DFT results

Si0.5Ge0.5(100)-(2×1):H (one H per dimer atom), etch step (*Ge)2(*GeH)Si(OH) + H2O(g) → (*Ge)(*GeH)Si(OH)2 + *GeH (H2O breaking the Si-Ge back bond), at the Si atom initially bonded to one O (1.66 Å) and three Ge (2.39, 2.39, 2.46 Å), 2.39 Å bond cleaved, 1.22 nm² surface cell by transition-state theory on HSE06-D3(BJ)//r2SCAN+rVV10 (remark: r2SCAN+rVV10 missed its lab check on barriers; one random arrangement of the alloy) -> common logarithm of the rate in s⁻¹ per empty site for crossing the barrier from the gas at 1 Torr and 25 °C -14.7, common logarithm of the rate in s⁻¹ per empty site for crossing the barrier from the gas at 1 Torr and 250 °C -7.5, common logarithm of the rate in s⁻¹ per empty site for crossing the barrier from the gas at 1 Torr and 600 °C -3.5, log10 k (k in s⁻¹, reaction from the adsorbed state, 25 °C) -12.4, log10 k (k in s⁻¹, reaction from the adsorbed state, 250 °C) -2.1, log10 k (k in s⁻¹, reaction from the adsorbed state, 600 °C) 3.4
hydroxylated low-cristobalite SiO2(101) with 4.9 non-geminal silanols per nm², etch step (*O)3SiF + HF(g) → (*O)2SiF2 + *OH (HF breaking the Si-O back bond), cell area 1.63 nm² by transition-state theory on RPBE//r2SCAN+rVV10 (remark: r2SCAN+rVV10 missed its lab check on barriers) -> log10 of the pseudo-first-order rate constant in s⁻¹ per free site, from the gas at 1 Torr and 25 °C -17.9, log10 of the pseudo-first-order rate constant in s⁻¹ per free site, from the gas at 1 Torr and 250 °C -9.2, log10 of the pseudo-first-order rate constant in s⁻¹ per free site, from the gas at 1 Torr and 600 °C -4.4, log10 of the surface reaction rate constant in s⁻¹ at 25 °C, from the adsorbed state -13.4, log10 of the surface reaction rate constant in s⁻¹ at 250 °C, from the adsorbed state -2.4, log10 of the surface reaction rate constant in s⁻¹ at 600 °C, from the adsorbed state 3.4
chlorinated m-HfO2(-111), Cl areal density 9.2 × 10¹⁴ cm⁻², ligand transfer Cl* + BBr3 → Br* + BClBr2, which hands Br to a top Hf atom (originally bonded to 4 O and 3 Cl), cell area 1.31 nm² by transition-state theory on RPBE//r2SCAN+rVV10 (remark: r2SCAN+rVV10 missed its lab check on barriers; a lower path may exist; includes the strain of a crowded layer) -> log10 of the pseudo-first-order rate constant in s⁻¹ per free site, from the gas at 1 Torr and 150 °C -22.4, log10 of the pseudo-first-order rate constant in s⁻¹ per free site, from the gas at 1 Torr and 250 °C -18.0, log10 of the pseudo-first-order rate constant in s⁻¹ per free site, from the gas at 1 Torr and 350 °C -15.0
adsorbate-free Si(001)-(2×1) with one Sn atom immediately below the reaction site, reaction SiH4(g) → SiH3* + H* (dissociative adsorption) at the two atoms of one dimer (bare Si and bare Si), surface supercell of 2.36 nm² by transition-state theory on rev-vdW-DF2//r2SCAN+rVV10 (remark: r2SCAN+rVV10 missed its lab check on barriers) -> lg(r/s⁻¹) per free surface site, gas → TS, 1 Torr, 400 °C 2.6, lg(r/s⁻¹) per free surface site, gas → TS, 1 Torr, 600 °C 2.7, lg(r/s⁻¹) per free surface site, gas → TS, 1 Torr, 800 °C 2.8, lg(r/s⁻¹) per free surface site, gas → TS, 1 Torr, 1000 °C 2.9, log10 of the surface reaction rate constant in s⁻¹, starting from the adsorbed state, at 400 °C 9.9, log10 of the surface reaction rate constant in s⁻¹, starting from the adsorbed state, at 600 °C 10.4
adsorbate-free InP(001) in the 2×4 mixed-dimer structure, reaction AsH3(g) → AsH2* + H* (dissociative adsorption; AsH2 goes to the In atom and H to the P atom) at the two atoms of one dimer (bare In and bare P), surface supercell of 2.77 nm² by transition-state theory on HSE06-D3(BJ)//r2SCAN+rVV10 (remark: r2SCAN+rVV10 missed its lab check on barriers) -> lg(r/s⁻¹) per free surface site, gas → TS, 1 Torr, 400 °C 0.7, lg(r/s⁻¹) per free surface site, gas → TS, 1 Torr, 550 °C 1.2, lg(r/s⁻¹) per free surface site, gas → TS, 1 Torr, 700 °C 1.5, log10 of the surface reaction rate constant in s⁻¹, starting from the adsorbed state, at 400 °C 5.9, log10 of the surface reaction rate constant in s⁻¹, starting from the adsorbed state, at 550 °C 7.0, log10 of the surface reaction rate constant in s⁻¹, starting from the adsorbed state, at 700 °C 7.8
Si(100)-(2×1), with one F on each dimer atom, etch step F2(g) → F (on a further Si) + F (on its neighbour Ge and a further Si), with the surface's Ge-Si parted (the first reaction of F2 near the Si-Ge back bond of (*Ge)2SiF2; once the site has reacted with 1 F2; Ge in place of two of the site's Si neighbours), 1.18 nm² cell by transition-state theory on r2SCAN+rVV10 (remark: this method missed its lab check on barriers; another bond may react more easily; the saddle may be that of another motion) -> log10 of the pseudo-first-order rate constant in s⁻¹ per free site, from the gas at 1 Torr and 250 °C 4.4, log10 of the pseudo-first-order rate constant in s⁻¹ per free site, from the gas at 1 Torr and 600 °C 4.2
(0001) surface of β-Si3N4 with 6.0 NH2 nm⁻² and 6.0 NH nm⁻², etch step (*N)2SiF2 + H(g) → (*N)SiF2• + *NH (H• breaking the Si-N back bond, from the N side; once the site has reacted with 1 HF; the site also has a dative bond to *NH2), cell area 1.50 nm² by transition-state theory on RPBE//r2SCAN+rVV10 (remark: r2SCAN+rVV10 missed its lab check on barriers; semilocal DFT tends to lower or remove radicals' barriers) -> log10 of the pseudo-first-order rate constant in s⁻¹ per free site, from the gas at 1 Torr and 25 °C -7.5, log10 of the pseudo-first-order rate constant in s⁻¹ per free site, from the gas at 1 Torr and 250 °C -2.3, log10 of the pseudo-first-order rate constant in s⁻¹ per free site, from the gas at 1 Torr and 600 °C 0.5
Ge(111) surface covered with adsorbed chlorine, reaction SiH4(g) + Cl* → H* + SiH3Cl(g) (exchange with a surface group; the two bonds swap partners) at a surface Ge atom, surface supercell of 1.25 nm² by transition-state theory on HSE06-D3(BJ)//r2SCAN+rVV10 with a ωB97M-V cluster correction (remark: not checked against measurements) -> lg(r/s⁻¹) per free surface site, gas → TS, 1 Torr, 300 °C -13.4, lg(r/s⁻¹) per free surface site, gas → TS, 1 Torr, 400 °C -10.9, lg(r/s⁻¹) per free surface site, gas → TS, 1 Torr, 500 °C -9.1
otherwise hydrogen-covered 4H-SiC(11-20), reaction SiH2Cl2(g) → SiHCl2* + H* (dissociative adsorption; SiHCl2 goes to the C atom and H to the Si atom) at two bonded surface atoms (bare Si and bare C), surface supercell of 1.07 nm² by transition-state theory on RPBE//r2SCAN+rVV10 (remark: r2SCAN+rVV10 missed its lab check on barriers) -> lg(r/s⁻¹) per free surface site, gas → TS, 1 Torr, 1100 °C -0.8, lg(r/s⁻¹) per free surface site, gas → TS, 1 Torr, 1350 °C -0.4, lg(r/s⁻¹) per free surface site, gas → TS, 1 Torr, 1600 °C -0.1
ZrO2(-111) (monoclinic, fluorinated surface, 18.0 F/nm²), ligand transfer F* + Hacac → acac* + HF, which hands acac to a top Zr atom (originally bonded to 5 F and 3 O), cell area 1.33 nm² by transition-state theory on r2SCAN+rVV10 (remark: this method missed its lab check on barriers; the barrier may be largely the molecule's release from another site; the products lie above the transition state; the starting site has a lower form; the surface is metastable, as it has a lower form) -> log10 of the pseudo-first-order rate constant in s⁻¹ per free site, from the gas at 1 Torr and 250 °C 0.8, log10 of the pseudo-first-order rate constant in s⁻¹ per free site, from the gas at 1 Torr and 350 °C 0.5, log10 of the surface reaction rate constant in s⁻¹ at 150 °C, from the adsorbed state 0.4, log10 of the surface reaction rate constant in s⁻¹ at 250 °C, from the adsorbed state 2.7, log10 of the surface reaction rate constant in s⁻¹ at 350 °C, from the adsorbed state 4.2
AlN(10-10) with NH2 on every surface Al and H on every surface N, one per atom, reaction N-AlCl2* + N2H4 → N-AlCl(NHNH2)* + HCl (co-reactant's ligand exchange; following N-H* + AlCl3 → N-AlCl2* + HCl; the grafted Al is bonded to one N and two NH2 of the surface), surface supercell of 0.93 nm² by transition-state theory on rev-vdW-DF2//r2SCAN+rVV10 (remark: r2SCAN+rVV10 missed its lab check on barriers; a higher saddle may lie on the way; the products lie above the transition state) -> lg(r/s⁻¹) per free surface site, gas → TS, 1 Torr, 100 °C -3.6, lg(r/s⁻¹) per free surface site, gas → TS, 1 Torr, 200 °C -2.7, lg(r/s⁻¹) per free surface site, gas → TS, 1 Torr, 300 °C -2.1, lg(r/s⁻¹) per free surface site, gas → TS, 1 Torr, 400 °C -1.7, log10 of the surface reaction rate constant in s⁻¹, starting from the adsorbed state, at 100 °C 0.1, log10 of the surface reaction rate constant in s⁻¹, starting from the adsorbed state, at 200 °C 2.5
Cl-covered Si(001)-2×1, with one P atom just under the site, reaction SiH4(g) + Cl* → H* + SiH3Cl(g) (exchange with a surface group; the two bonds swap partners) at a surface Si atom, surface supercell of 2.36 nm² by transition-state theory on RPBE//r2SCAN+rVV10 (remark: not checked against measurements) -> lg(r/s⁻¹) per free surface site, gas → TS, 1 Torr, 400 °C -12.5, lg(r/s⁻¹) per free surface site, gas → TS, 1 Torr, 600 °C -8.9, lg(r/s⁻¹) per free surface site, gas → TS, 1 Torr, 800 °C -6.6, lg(r/s⁻¹) per free surface site, gas → TS, 1 Torr, 1000 °C -5.0